Simulation summary

Calculations on thermal ALD of Pt on Pt(111) from Pt(CH3)3Cp, then O2, then NH3 (doses: 10 Pa for 2 s then 100 Pa for 10 s then 100 Pa for 10 s, with 5 s purges) with a mean-field microkinetic model on RPBE//rev-vdW-DF2 (worse than guessing on published processes) (remark: this model missed its lab check; the precursor already loosens a ligand as it lands; the model has no sink for the precursor's carbon, so any that stays limits growth; no growth of Pt; that may be false, as this functional puts deposition too far uphill) yield a net Pt gain per ALD cycle at a substrate temperature of 100 °C of 0.00 atoms/nm² and a net Pt gain per ALD cycle at a substrate temperature of 200 °C of 0.00 atoms/nm².